## MoTi<sub>4</sub> in R-3m, No. 166
PET-OMat-S (machine-learned potential) results
bulk modulus B<sub>0</sub>: 119 GPa